Simulation summary

[SevenNet-l3i5 (machine-learned potential)] AuGaSeTe (P-6m2) (remark: doubtful: it includes the strain energy of another functional's geometry): ΔHf = -0.1 eV/atom
[PET-OMat-S (machine-learned potential)] ordered Ta0.5Nb0.5S4 (P422): ΔHf = -0.6 eV/atom